DFT results

r²SCAN+D3(BJ) run on trigonal ordered GaSe0.5S0.5 [No. 164] finished: formation energy from the elements = -0.74 eV atom⁻¹
PBEsol run on monoclinic Ru6Cu2IrCo6 [No. 8] (remark: not the ground state) finished: electronic density of states near the Fermi level (within about 0.4 eV) = 1.341 states/eV per atom, spin polarization ratio near the Fermi energy = -12.22 %, largest atomic spin magnetic moment = 1.349 μB